Relaxed structures from a DFT study of Ar at the coincidence interface of Cu(111) with β-Si3N4(0001)

They can include metastable forms and reference structures, such as a clean host or a free molecule. Learned potentials proposed many of the starting structures, and made any amorphous part.

A periodic cell (ArCu60N32Si24), relaxed in r2SCAN with the first 23 atoms held:
117
Lattice="7.5849 0 0 -3.7924 6.5687 0 0 0 25.8632" pbc="T T T"
N 2.398 0.211 22.353
N 6.218 1.977 22.353
Si 0.215 2.674 22.405
N 0.006 4.386 22.438
N 2.779 4.402 22.353
Si -1.581 5.061 22.405
Si 1.384 5.423 22.405
Si 2.376 1.151 23.797
Si 5.415 1.488 23.797
N 1.024 2.183 23.835
N 3.799 2.197 23.798
Si 3.604 3.951 23.797
N -2.411 4.607 23.835
N 1.406 6.37 23.835
Cu 0.073 2.855 25.473
Cu -1.353 5.094 25.473
Cu 1.299 5.21 25.473
Cu 3.699 0.677 25.832
Cu 5.165 2.87 25.832
Cu 2.532 3.043 25.832
Cu 1.276 0.68 25.851
Cu 6.373 0.77 25.851
Cu 3.747 5.14 25.851
Cu 0.099 4.456 1.652
Cu 5.138 0.067 1.92
Cu -1.101 2.292 1.9
Cu 1.364 2.269 1.923
Cu 3.894 2.269 1.944
Cu -2.403 4.456 1.888
Cu 2.586 4.478 1.937
Cu 2.619 0.035 1.951
Cu 0.09 0.068 1.972
Cu 2.71 1.595 3.95
Cu 5.256 1.608 3.929
Cu -1.059 3.804 3.895
Cu 1.425 3.792 3.922
Cu 3.978 3.799 3.933
Cu 0.182 5.961 3.929
Cu 0.185 1.601 3.952
Cu -2.346 5.966 3.956
Cu 2.694 5.979 3.959
Cu 1.532 0.924 5.97
Cu 4.062 0.933 5.958
Cu 6.586 0.932 5.971
Cu 0.266 3.117 5.973
Cu 2.788 3.119 5.958
Cu 5.322 3.124 5.96
Cu -0.998 5.304 5.973
Cu 1.52 5.306 5.97
Cu 4.055 5.321 5.962
Cu 0.357 0.291 7.994
Cu 2.895 0.265 8.01
Cu 5.39 0.278 7.976
Cu 1.628 2.417 7.998
Cu 4.116 2.442 8.019
Cu -0.925 2.462 8.011
Cu -2.207 4.647 7.987
Cu 0.345 4.627 7.998
Cu 2.884 4.633 7.959
Cu 1.761 3.92 9.938
Cu 2.934 6.146 9.889
Cu 5.488 1.787 10.038
Cu -0.931 4.04 10.006
Cu 0.511 6.113 10.018
Cu -2.114 6.207 9.993
Cu 0.416 1.851 10.077
Cu 4.208 3.944 10.051
Cu 3.029 1.721 10.252
Cu 0.48 3.623 11.851
Cu -0.657 5.978 11.973
Cu 5.421 3.28 12.09
Cu 2.981 3.416 12.138
Ar 3.563 6.287 12.25
Cu 4.953 0.836 12.271
Cu 1.633 1.412 12.278
N 2.173 0.02 13.705
N 5.995 1.913 13.657
Si 0.034 2.468 13.769
N -0.156 4.233 13.811
N 2.523 4.319 13.781
Si -1.804 4.874 13.781
Si 1.191 5.369 13.778
Si 2.27 1.012 15.106
Si 5.205 1.467 15.129
N 3.605 2.098 15.056
Si 3.377 3.812 15.145
N 0.852 2.003 15.196
N 4.983 4.47 15.236
N 1.239 6.317 15.22
N 2.284 0.121 16.599
N 6.064 1.918 16.583
Si 0.072 2.583 16.617
N -0.119 4.3 16.593
N 2.644 4.317 16.638
Si -1.709 4.976 16.627
Si 1.259 5.345 16.643
Si 2.32 1.097 18.022
Si 5.281 1.463 18.045
N 0.915 2.105 18.041
N 3.695 2.137 18.032
Si 3.495 3.849 18.057
N -2.508 4.549 18.086
N 1.317 6.313 18.07
N 2.332 0.177 19.484
N 6.148 1.937 19.472
Si 0.145 2.633 19.492
N -0.052 4.346 19.502
N 2.724 4.363 19.51
Si -1.636 5.027 19.501
Si 1.327 5.38 19.517
Si 2.38 1.151 20.909
Si 5.352 1.494 20.931
N 0.982 2.162 20.928
N 3.768 2.176 20.946
Si 3.579 3.889 20.928
N 1.377 6.348 20.943
N -2.431 4.589 20.958

A periodic cell (Cu60N32Si24), relaxed in r2SCAN with the first 23 atoms held:
116
Lattice="7.5849 0 0 -3.7924 6.5687 0 0 0 25.8632" pbc="T T T"
N 2.398 0.211 22.353
N 6.218 1.977 22.353
Si 0.215 2.674 22.405
N 0.006 4.386 22.438
N 2.779 4.402 22.353
Si -1.581 5.061 22.405
Si 1.384 5.423 22.405
Si 2.376 1.151 23.797
Si 5.415 1.488 23.797
N 1.024 2.183 23.835
N 3.799 2.197 23.798
Si 3.604 3.951 23.797
N -2.411 4.607 23.835
N 1.406 6.37 23.835
Cu 0.073 2.855 25.473
Cu -1.353 5.094 25.473
Cu 1.299 5.21 25.473
Cu 3.699 0.677 25.832
Cu 5.165 2.87 25.832
Cu 2.532 3.043 25.832
Cu 1.276 0.68 25.851
Cu 6.373 0.77 25.851
Cu 3.747 5.14 25.851
Cu 0.027 4.396 1.665
Cu 5.07 0.007 1.936
Cu 1.288 2.217 1.939
Cu -2.486 4.394 1.924
Cu 2.515 4.426 1.949
Cu 0.025 0.018 1.995
Cu -1.192 2.225 1.953
Cu 3.82 2.205 1.975
Cu -1.242 6.541 1.954
Cu -1.206 3.696 3.948
Cu 1.286 3.687 3.95
Cu 0.046 1.491 4.012
Cu 2.564 1.478 4
Cu 5.109 1.484 4.001
Cu 3.831 3.691 3.975
Cu -2.478 5.862 3.99
Cu 0.043 5.853 3.962
Cu 2.559 5.874 3.995
Cu 0.053 2.964 6.022
Cu 2.584 2.964 6.01
Cu 5.112 2.968 6.014
Cu -1.199 5.158 6.029
Cu 1.318 5.157 6.022
Cu 3.859 5.174 6.008
Cu 1.32 0.751 6.061
Cu 3.85 0.765 6.06
Cu 6.383 0.759 6.071
Cu 1.335 2.211 8.034
Cu 0.074 4.44 8.042
Cu -2.472 4.469 8.029
Cu 2.649 4.477 8.008
Cu 5.127 0.05 8.136
Cu -1.215 2.225 8.078
Cu 3.856 2.247 8.092
Cu 2.599 0.046 8.172
Cu 0.08 0.062 8.191
Cu 1.487 3.724 9.893
Cu -1.262 3.756 9.977
Cu 3.918 3.754 10.108
Cu 2.619 1.546 10.194
Cu 5.081 1.52 10.217
Cu 0.039 1.603 10.202
Cu 0.101 5.827 10.203
Cu -2.454 5.928 10.346
Cu 2.616 5.916 10.257
Cu 0.226 3.676 11.748
Cu 2.712 3.24 12.133
Cu 1.246 1.166 12.227
Cu 5.231 3.223 12.186
Cu 3.789 0.666 12.252
Cu 6.236 0.719 12.255
N 2.329 0.196 13.599
N 0.003 4.426 13.611
Si -1.67 5.035 13.603
N 6.158 2.077 13.712
N 2.696 4.423 13.667
Si 1.408 5.527 13.651
Si 0.181 2.65 13.768
N 3.737 2.209 15.016
Si 2.383 1.139 15.074
Si 5.326 1.554 15.123
Si 3.536 3.939 15.06
N -2.452 4.622 15.112
N 0.992 2.157 15.181
N 1.371 6.404 15.156
N -0.019 4.387 16.537
N 2.379 0.219 16.551
N 6.165 1.992 16.585
Si 0.168 2.674 16.607
N 2.769 4.408 16.561
Si -1.607 5.07 16.556
Si 1.369 5.42 16.576
Si 2.394 1.162 18.006
Si 5.355 1.514 18.029
N 0.989 2.172 18.036
N 3.772 2.198 18.004
Si 3.578 3.916 18.005
N -2.425 4.619 18.017
N 1.389 6.361 18.032
N 2.38 0.219 19.46
N 6.195 1.967 19.473
Si 0.191 2.67 19.489
N -0.007 4.383 19.479
N 2.781 4.403 19.466
Si -1.592 5.067 19.471
Si 1.377 5.415 19.482
Si 2.404 1.167 20.909
Si 5.373 1.506 20.92
N 1.006 2.182 20.93
N 3.79 2.196 20.935
Si 3.598 3.913 20.91
N -2.408 4.615 20.928
N 1.4 6.357 20.931

A slab (ArCu60N32Si24), relaxed in r2SCAN with the first 23 atoms held:
117
Lattice="7.5849 0 0 -3.7924 6.5687 0 0 0 37.65" pbc="T T F"
N 2.398 0.211 15.464
N 6.218 1.977 15.464
Si 0.215 2.674 15.516
N 0.006 4.386 15.549
N 2.779 4.402 15.464
Si -1.581 5.061 15.516
Si 1.384 5.423 15.516
Si 2.376 1.151 16.909
Si 5.415 1.488 16.909
N 1.024 2.183 16.947
N 3.798 2.197 16.91
Si 3.604 3.951 16.909
N -2.411 4.607 16.947
N 1.406 6.37 16.947
Cu 0.073 2.856 18.585
Cu -1.353 5.094 18.585
Cu 1.298 5.21 18.585
Cu 3.698 0.677 18.944
Cu 5.165 2.87 18.944
Cu 2.532 3.043 18.944
Cu 1.276 0.68 18.962
Cu 6.373 0.77 18.962
Cu 3.747 5.14 18.962
N 0.006 4.386 6.497
N 2.366 0.26 6.713
N 6.191 1.925 6.713
N 2.837 4.405 6.713
Si -0.025 2.71 6.967
Si 1.473 5.198 6.967
Si -1.431 5.251 6.967
Si 2.403 1.184 8.117
Si 5.373 1.495 8.117
Si 3.619 3.911 8.117
N 3.798 2.197 8.157
N 1.031 2.269 8.219
N -2.34 4.557 8.219
N 1.327 6.332 8.219
N 2.35 0.248 9.641
N 6.21 1.916 9.641
N 0.006 4.386 9.645
N 2.835 4.426 9.641
Si 0.184 2.659 9.696
Si -1.579 5.095 9.696
Si 1.412 5.404 9.696
Si 2.412 1.17 11.101
Si 5.38 1.509 11.101
N 1.013 2.193 11.132
N 3.798 2.197 11.111
Si 3.603 3.911 11.101
N -2.397 4.61 11.132
N 1.402 6.355 11.132
N 2.387 0.226 12.564
N 6.211 1.96 12.564
Si 0.203 2.672 12.588
N 0.006 4.386 12.589
N 2.797 4.404 12.564
Si -1.577 5.072 12.588
Si 1.392 5.414 12.588
Si 2.409 1.169 14.017
Si 5.383 1.508 14.017
N 1.011 2.185 14.038
N 3.798 2.197 14.043
Si 3.603 3.913 14.017
N -2.403 4.617 14.038
N 1.41 6.357 14.038
Cu 0.005 4.386 20.654
Cu -1.215 2.214 20.94
Cu 1.266 2.209 20.926
Cu -2.511 4.382 20.927
Cu 2.495 4.415 20.94
Cu -1.266 6.527 20.939
Cu 1.258 6.566 20.927
Cu 0.005 0.008 20.981
Cu 3.797 2.197 20.958
Cu 0.002 1.476 23.006
Cu 2.522 1.459 22.987
Cu 5.067 1.47 22.989
Cu -1.25 3.669 22.96
Cu 1.245 3.668 22.956
Cu 3.783 3.668 22.988
Cu -2.527 5.842 23.007
Cu -0.002 5.83 22.959
Cu 2.52 5.849 23.005
Cu 3.792 0.735 25.037
Cu -0.002 2.935 25.05
Cu 2.516 2.929 25.035
Cu 5.053 2.936 25.036
Cu 1.253 5.119 25.049
Cu 1.254 0.74 25.061
Cu 6.319 0.736 25.062
Cu -1.265 5.115 25.051
Cu 3.79 5.124 25.061
Cu 2.52 0.01 27.102
Cu 5.047 0.009 27.11
Cu 7.575 0.012 27.141
Cu -1.272 2.204 27.1
Cu 1.253 2.204 27.111
Cu 3.783 2.201 27.096
Cu -2.534 4.393 27.112
Cu -0.01 4.39 27.124
Cu 2.517 4.392 27.1
Cu 2.498 1.463 29.137
Cu 5.06 1.464 29.137
Cu 3.777 3.683 29.137
Cu -0.015 1.51 29.184
Cu -1.262 3.672 29.185
Cu 1.235 3.674 29.187
Cu -2.511 5.837 29.184
Cu -0.015 5.834 29.185
Cu 2.483 5.832 29.186
Cu 1.248 0.743 31.134
Cu 6.309 0.74 31.135
Cu 3.78 0.784 31.122
Cu 2.553 2.91 31.123
Cu 5.006 2.91 31.122
Cu 3.782 5.125 31.135
Ar 3.808 2.084 34.87

A slab (ArCu59N32Si24), relaxed in r2SCAN with the first 23 atoms held:
116
Lattice="7.5849 0 0 -3.7924 6.5687 0 0 0 37.65" pbc="T T F"
N 2.398 0.211 15.464
N 6.218 1.977 15.464
Si 0.215 2.674 15.516
N 0.006 4.386 15.549
N 2.779 4.402 15.464
Si -1.581 5.061 15.516
Si 1.384 5.423 15.516
Si 2.376 1.151 16.909
Si 5.415 1.488 16.909
N 1.024 2.183 16.947
N 3.798 2.197 16.91
Si 3.604 3.951 16.909
N -2.411 4.607 16.947
N 1.406 6.37 16.947
Cu 0.073 2.856 18.585
Cu -1.353 5.094 18.585
Cu 1.298 5.21 18.585
Cu 3.698 0.677 18.944
Cu 5.165 2.87 18.944
Cu 2.532 3.043 18.944
Cu 1.276 0.68 18.962
Cu 6.373 0.77 18.962
Cu 3.747 5.14 18.962
N 0.006 4.386 6.496
N 2.367 0.26 6.712
N 6.192 1.925 6.712
N 2.837 4.405 6.712
Si -0.025 2.71 6.966
Si 1.474 5.197 6.966
Si -1.43 5.251 6.966
Si 2.404 1.184 8.115
Si 5.373 1.495 8.115
Si 3.619 3.911 8.115
N 3.799 2.197 8.156
N 1.031 2.269 8.217
N -2.34 4.557 8.217
N 1.327 6.332 8.217
N 2.35 0.248 9.64
N 6.21 1.916 9.64
N 0.006 4.386 9.644
N 2.835 4.425 9.64
Si 0.184 2.659 9.694
Si -1.579 5.095 9.694
Si 1.413 5.404 9.694
Si 2.412 1.17 11.1
Si 5.381 1.509 11.1
N 1.013 2.193 11.131
N 3.798 2.197 11.11
Si 3.603 3.911 11.1
N -2.397 4.611 11.131
N 1.402 6.355 11.131
N 2.387 0.226 12.563
N 6.211 1.96 12.563
Si 0.203 2.672 12.588
N 0.006 4.386 12.588
N 2.797 4.404 12.563
Si -1.577 5.072 12.588
Si 1.392 5.414 12.588
Si 2.409 1.169 14.017
Si 5.383 1.508 14.017
N 1.01 2.185 14.037
N 3.798 2.197 14.043
Si 3.603 3.913 14.017
N -2.403 4.617 14.037
N 1.41 6.357 14.037
Cu 0.002 4.388 20.651
Cu -1.216 2.216 20.941
Cu 1.263 2.211 20.925
Cu -2.514 4.383 20.928
Cu 2.491 4.417 20.938
Cu -1.269 6.529 20.941
Cu 1.256 6.566 20.928
Cu 0.002 0.009 20.983
Cu 3.795 2.197 20.957
Cu 0.001 1.478 23.008
Cu 2.519 1.461 22.986
Cu 5.066 1.47 22.983
Cu -1.252 3.67 22.961
Cu 1.242 3.67 22.956
Cu 3.78 3.67 22.986
Cu -2.529 5.843 23.009
Cu -0.004 5.83 22.96
Cu 2.518 5.848 23.007
Cu 3.787 0.737 25.031
Cu 2.509 2.932 25.033
Cu 5.048 2.938 25.029
Cu 1.248 0.743 25.065
Cu 6.312 0.739 25.061
Cu -0.005 2.939 25.053
Cu -1.268 5.115 25.052
Cu 1.247 5.118 25.051
Cu 3.784 5.127 25.064
Cu 2.511 0.009 27.097
Cu 5.037 0.003 27.104
Cu 7.563 0.018 27.148
Cu -1.273 2.213 27.093
Cu 1.245 2.225 27.12
Cu 3.77 2.206 27.078
Cu -2.539 4.398 27.105
Cu 0 4.383 27.15
Cu 2.496 4.389 27.105
Cu 2.48 1.476 29.102
Cu 5.056 1.463 29.111
Cu 3.751 3.686 29.1
Cu -0.007 1.55 29.166
Cu -1.276 3.676 29.163
Cu -2.526 5.841 29.183
Cu -0.029 5.837 29.165
Cu 2.447 5.796 29.166
Cu 2.467 2.957 31.023
Cu 6.284 0.75 31.09
Cu 1.22 0.764 31.109
Cu 3.734 0.82 31.081
Cu 4.951 2.929 31.078
Cu 3.749 5.134 31.11
Ar 0.002 4.38 33.387

A slab (ArCu60N32Si24), relaxed in r2SCAN with the first 23 atoms held:
117
Lattice="7.5849 0 0 -3.7924 6.5687 0 0 0 37.65" pbc="T T F"
N 2.398 0.211 15.464
N 6.218 1.977 15.464
Si 0.215 2.674 15.516
N 0.006 4.386 15.549
N 2.779 4.402 15.464
Si -1.581 5.061 15.516
Si 1.384 5.423 15.516
Si 2.376 1.151 16.909
Si 5.415 1.488 16.909
N 1.024 2.183 16.947
N 3.798 2.197 16.91
Si 3.604 3.951 16.909
N -2.411 4.607 16.947
N 1.406 6.37 16.947
Cu 0.073 2.856 18.585
Cu -1.353 5.094 18.585
Cu 1.298 5.21 18.585
Cu 3.698 0.677 18.944
Cu 5.165 2.87 18.944
Cu 2.532 3.043 18.944
Cu 1.276 0.68 18.962
Cu 6.373 0.77 18.962
Cu 3.747 5.14 18.962
Ar 1.243 2.173 4.211
N 0.006 4.383 6.503
N 2.375 0.251 6.718
N 6.189 1.919 6.709
N 2.837 4.407 6.713
Si -0.02 2.698 6.949
Si -1.427 5.243 6.977
Si 1.471 5.196 6.973
Si 2.404 1.18 8.118
Si 5.373 1.495 8.115
Si 3.617 3.91 8.118
N 3.797 2.195 8.156
N 1.029 2.263 8.21
N -2.342 4.553 8.224
N 1.327 6.332 8.222
N 2.349 0.246 9.642
N 6.21 1.916 9.639
N 0.006 4.385 9.644
N 2.833 4.423 9.642
Si 0.184 2.657 9.689
Si -1.579 5.093 9.698
Si 1.412 5.404 9.697
Si 2.411 1.17 11.101
Si 5.381 1.509 11.1
N 1.013 2.192 11.128
N 3.798 2.196 11.111
Si 3.602 3.909 11.102
N -2.398 4.609 11.134
N 1.402 6.355 11.133
N 2.386 0.226 12.564
N 6.211 1.96 12.563
Si 0.203 2.672 12.586
N 0.006 4.386 12.589
N 2.797 4.403 12.564
Si -1.577 5.072 12.589
Si 1.392 5.414 12.589
Si 2.409 1.169 14.017
Si 5.383 1.508 14.017
N 1.01 2.185 14.037
N 3.798 2.196 14.043
Si 3.603 3.913 14.017
N -2.403 4.616 14.038
N 1.41 6.357 14.038
Cu 0.005 4.387 20.654
Cu -1.215 2.215 20.94
Cu 1.266 2.21 20.926
Cu -2.511 4.383 20.927
Cu 2.495 4.416 20.939
Cu -1.267 6.528 20.939
Cu 1.258 6.567 20.927
Cu 0.004 0.008 20.981
Cu 3.797 2.197 20.958
Cu 0.002 1.477 23.006
Cu 2.522 1.46 22.987
Cu 5.067 1.471 22.989
Cu -1.25 3.67 22.96
Cu 1.245 3.669 22.956
Cu 3.783 3.669 22.988
Cu -2.527 5.843 23.007
Cu -0.002 5.832 22.959
Cu 2.52 5.85 23.005
Cu 3.792 0.737 25.037
Cu -0.002 2.937 25.049
Cu 2.516 2.93 25.035
Cu 5.054 2.938 25.036
Cu 1.253 5.12 25.049
Cu 1.254 0.742 25.061
Cu 6.319 0.737 25.062
Cu -1.265 5.116 25.051
Cu 3.79 5.125 25.061
Cu 2.52 0.012 27.103
Cu 5.048 0.011 27.11
Cu 7.575 0.013 27.141
Cu -1.271 2.205 27.1
Cu 1.253 2.206 27.111
Cu 3.783 2.203 27.096
Cu -2.534 4.395 27.112
Cu -0.01 4.392 27.124
Cu 2.517 4.394 27.1
Cu 2.498 1.465 29.137
Cu 5.061 1.466 29.137
Cu 3.777 3.685 29.137
Cu -0.015 1.512 29.185
Cu -1.262 3.674 29.186
Cu 1.235 3.676 29.188
Cu -2.511 5.839 29.184
Cu -0.015 5.836 29.186
Cu 2.483 5.835 29.186
Cu 1.248 0.745 31.134
Cu 6.309 0.742 31.135
Cu 3.78 0.787 31.123
Cu 2.554 2.912 31.123
Cu 5.005 2.912 31.122
Cu 3.782 5.127 31.135

A slab (ArCu60N32Si24), relaxed in r2SCAN with the first 23 atoms held:
117
Lattice="7.5849 0 0 -3.7924 6.5687 0 0 0 37.65" pbc="T T F"
N 2.398 0.211 15.464
N 6.218 1.977 15.464
Si 0.215 2.674 15.516
N 0.006 4.386 15.549
N 2.779 4.402 15.464
Si -1.581 5.061 15.516
Si 1.384 5.423 15.516
Si 2.376 1.151 16.909
Si 5.415 1.488 16.909
N 1.024 2.183 16.947
N 3.798 2.197 16.91
Si 3.604 3.951 16.909
N -2.411 4.607 16.947
N 1.406 6.37 16.947
Cu 0.073 2.856 18.585
Cu -1.353 5.094 18.585
Cu 1.298 5.21 18.585
Cu 3.698 0.677 18.944
Cu 5.165 2.87 18.944
Cu 2.532 3.043 18.944
Cu 1.276 0.68 18.962
Cu 6.373 0.77 18.962
Cu 3.747 5.14 18.962
Ar 0.025 0.055 3.683
N 0.006 4.386 6.496
N 2.368 0.26 6.713
N 6.192 1.925 6.713
N 2.838 4.405 6.712
Si -0.024 2.71 6.966
Si 1.474 5.198 6.966
Si -1.43 5.251 6.966
Si 2.404 1.184 8.116
Si 5.373 1.495 8.116
Si 3.619 3.911 8.116
N 3.799 2.197 8.157
N 1.031 2.269 8.218
N -2.34 4.557 8.218
N 1.328 6.333 8.218
N 2.35 0.248 9.641
N 6.21 1.917 9.641
N 0.006 4.386 9.644
N 2.836 4.426 9.641
Si 0.184 2.659 9.695
Si -1.578 5.095 9.695
Si 1.413 5.404 9.695
Si 2.412 1.171 11.101
Si 5.381 1.509 11.101
N 1.013 2.193 11.132
N 3.799 2.197 11.111
Si 3.603 3.911 11.101
N -2.397 4.611 11.132
N 1.402 6.355 11.132
N 2.387 0.226 12.563
N 6.211 1.96 12.563
Si 0.203 2.672 12.588
N 0.006 4.386 12.589
N 2.797 4.404 12.563
Si -1.577 5.072 12.588
Si 1.392 5.414 12.588
Si 2.41 1.169 14.017
Si 5.383 1.508 14.017
N 1.011 2.185 14.038
N 3.798 2.197 14.043
Si 3.603 3.913 14.017
N -2.403 4.617 14.038
N 1.41 6.357 14.038
Cu 0.005 4.384 20.654
Cu -1.215 2.212 20.94
Cu 1.267 2.207 20.926
Cu -2.511 4.38 20.927
Cu 2.495 4.413 20.94
Cu -1.266 6.525 20.939
Cu 1.258 6.564 20.927
Cu 0.005 0.006 20.982
Cu 3.797 2.195 20.958
Cu 0.002 1.473 23.006
Cu 2.522 1.455 22.987
Cu 5.067 1.466 22.989
Cu -1.251 3.665 22.96
Cu 1.245 3.665 22.956
Cu 3.783 3.664 22.988
Cu -2.527 5.839 23.006
Cu -0.001 5.827 22.959
Cu 2.52 5.845 23.005
Cu 3.792 0.73 25.037
Cu -0.002 2.93 25.05
Cu 2.516 2.924 25.035
Cu 5.054 2.931 25.037
Cu 1.253 5.114 25.049
Cu 1.254 0.735 25.061
Cu 6.319 0.731 25.062
Cu -1.265 5.11 25.051
Cu 3.79 5.119 25.061
Cu 2.52 0.004 27.102
Cu 5.048 0.003 27.11
Cu 7.575 0.006 27.141
Cu 1.253 2.199 27.111
Cu 3.783 2.195 27.096
Cu 6.313 2.198 27.1
Cu -0.01 4.385 27.124
Cu 2.517 4.386 27.1
Cu 5.05 4.387 27.112
Cu 2.498 1.456 29.137
Cu 5.061 1.458 29.137
Cu 3.777 3.676 29.137
Cu -0.015 1.504 29.185
Cu -1.262 3.665 29.186
Cu 1.235 3.667 29.188
Cu -2.511 5.83 29.184
Cu -0.015 5.827 29.186
Cu 2.483 5.826 29.186
Cu 1.248 0.736 31.134
Cu 6.309 0.733 31.136
Cu 3.78 0.778 31.123
Cu 2.554 2.903 31.123
Cu 5.005 2.903 31.123
Cu 3.782 5.117 31.135

A slab (ArCu60N32Si24), relaxed in r2SCAN with the first 23 atoms held:
117
Lattice="7.5849 0 0 -3.7924 6.5687 0 0 0 37.65" pbc="T T F"
N 2.398 0.211 15.464
N 6.218 1.977 15.464
Si 0.215 2.674 15.516
N 0.006 4.386 15.549
N 2.779 4.402 15.464
Si -1.581 5.061 15.516
Si 1.384 5.423 15.516
Si 2.376 1.151 16.909
Si 5.415 1.488 16.909
N 1.024 2.183 16.947
N 3.798 2.197 16.91
Si 3.604 3.951 16.909
N -2.411 4.607 16.947
N 1.406 6.37 16.947
Cu 0.073 2.856 18.585
Cu -1.353 5.094 18.585
Cu 1.298 5.21 18.585
Cu 3.698 0.677 18.944
Cu 5.165 2.87 18.944
Cu 2.532 3.043 18.944
Cu 1.276 0.68 18.962
Cu 6.373 0.77 18.962
Cu 3.747 5.14 18.962
N 0.006 4.386 6.497
N 2.367 0.26 6.713
N 6.191 1.925 6.713
N 2.837 4.405 6.713
Si -0.025 2.71 6.967
Si 1.473 5.197 6.967
Si -1.43 5.251 6.967
Si 2.404 1.184 8.116
Si 5.373 1.495 8.116
Si 3.619 3.911 8.116
N 3.798 2.196 8.157
N 1.031 2.269 8.219
N -2.34 4.557 8.219
N 1.327 6.332 8.219
N 2.35 0.248 9.641
N 6.21 1.916 9.641
N 0.006 4.386 9.645
N 2.835 4.425 9.641
Si 0.184 2.659 9.695
Si -1.579 5.095 9.695
Si 1.413 5.404 9.695
Si 2.412 1.17 11.101
Si 5.38 1.509 11.101
N 1.013 2.193 11.132
N 3.798 2.196 11.111
Si 3.603 3.91 11.101
N -2.397 4.61 11.132
N 1.402 6.355 11.132
N 2.387 0.226 12.563
N 6.211 1.96 12.563
Si 0.203 2.672 12.588
N 0.006 4.386 12.589
N 2.797 4.404 12.563
Si -1.577 5.072 12.588
Si 1.392 5.414 12.588
Si 2.409 1.169 14.017
Si 5.383 1.508 14.017
N 1.011 2.185 14.038
N 3.798 2.196 14.043
Si 3.603 3.913 14.017
N -2.403 4.617 14.038
N 1.41 6.357 14.038
Cu 0.006 4.385 20.654
Cu -1.214 2.214 20.94
Cu 1.268 2.208 20.926
Cu -2.51 4.381 20.927
Cu 2.496 4.414 20.94
Cu -1.266 6.526 20.939
Cu 1.259 6.565 20.927
Cu 0.005 0.007 20.981
Cu 3.798 2.196 20.958
Cu 0.004 1.474 23.006
Cu 2.524 1.457 22.987
Cu 5.069 1.468 22.989
Cu -1.249 3.667 22.96
Cu 1.247 3.667 22.956
Cu 3.785 3.666 22.988
Cu -2.525 5.84 23.006
Cu 0 5.829 22.959
Cu 2.522 5.847 23.005
Cu 3.794 0.733 25.037
Cu 0 2.933 25.05
Cu 2.518 2.926 25.035
Cu 5.056 2.934 25.037
Cu 1.256 5.117 25.049
Cu 1.257 0.738 25.061
Cu 6.321 0.733 25.062
Cu -1.263 5.112 25.051
Cu 3.792 5.121 25.061
Cu 2.522 0.007 27.103
Cu 5.051 0.006 27.11
Cu 7.578 0.009 27.141
Cu -1.269 2.2 27.1
Cu 1.256 2.201 27.111
Cu 3.785 2.198 27.097
Cu -2.532 4.39 27.112
Cu -0.007 4.387 27.123
Cu 2.52 4.389 27.1
Cu 2.501 1.459 29.138
Cu 5.064 1.461 29.138
Cu 3.78 3.68 29.138
Cu -0.012 1.507 29.185
Cu -1.26 3.669 29.184
Cu 1.238 3.671 29.187
Cu -2.508 5.834 29.184
Cu -0.012 5.831 29.184
Cu 2.486 5.829 29.187
Cu 1.251 0.739 31.135
Cu 6.312 0.737 31.137
Cu 3.783 0.781 31.125
Cu 2.557 2.907 31.125
Cu 5.009 2.906 31.124
Cu 3.786 5.121 31.136
Ar 0.044 4.395 33.398
